{"formula": "OH-terminated α-cristobalite SiO2(101) bearing 4.9 single Si–OH groups per square nanometer", "case": "C atom (in C4H11HfO3; bonded to 2 H, O and C; one of 2 alike) of the adsorbed product of the step O-Hf(OEt)3* + H2O → O-Hf(OH)(OEt)2* + EtOH (earlier: Hf(OEt)4 monomer binds at O-H and loses OEt as EtOH), 0.61 nm⁻² coverage", "xc": "PBEsol ΔSCF on r2SCAN+rVV10 geometries", "remark": "its lab check passed, but had no case like this; the product may have lower forms", "C 1s BE (vs. E_vac of the adsorbate-free surface, one-point calibration to experiment) [eV]": 291.73}